Computed values

compound; symmetry; method; calculated E_gap [eV]
monoclinic Ag2CuRbTeSe; Cm; LDA; 1.00